The recoil ejection of HfF from the surface of HfO2(-111) (monoclinic, fluorinated, 18.3 F/nm²) (collective outward surface-normal kick of HfF, 3 Hf-O and 4 Hf-F substrate bonds, Hf 1.78 Å below the highest atom, 1.31 nm² cell, 0 K) was studied in r²SCAN molecular dynamics (remark: not checked against measurements), where its estimated outward kinetic energy of the ejected HfF3 after a recoil of 13.96 eV equals 0.62 eV, its estimated outward kinetic energy of the ejected HfF3 after a recoil of 17.21 eV equals 3.97 eV and its estimated outward kinetic energy of the ejected HfF3 after a recoil of 28.68 eV equals 14.08 eV.